First-principles data

compound  symmetry  system  method  result
mohite (Cu2SnS3)  -  under biaxial strain of +2.4% in the (001) plane, other dimensions fixed  r2SCAN  strain-induced change in total energy 11.23 meV per atom; direction-averaged in-plane stress σ_ip (positive for tension) 3.789 GPa
La2SSe2  #187  (10-10) biaxial strain, ε = -2.4%  r2SCAN  average volume per atom 34.1 Å³/atom